Within r2SCAN+rVV10, tetrakis(dimethylamido)zirconium adsorbed on a full inhibitor layer of acetic acid (bound by AcOH → C2H3O2* + ½ H2; 5.6 per nm²) on clean TiN(100) (1.78 nm² cell) (remark: its electronic state is in doubt) is found to have a closest Zr···H contact, Zr of the molecule to H of an inhibitor of 2.97 angstrom, an elevation of the precursor's Zr above the highest non-hydrogen atom of the undisturbed layer of 2.8 angstrom and a net Bader charge of the adsorbed molecule of 0.04 e.